Q: What does DFT-r2SCAN give for Pr2Zr2O7 (Fd-3m) (remark: 4f levels left out)?
A: The calculated E_gap is 4.26 eV.